DFT results

According to GLLB-SC, scandium(III) iodide (ScI3) [P-31m, trigonal] has a theoretical band gap of 3.42 eV.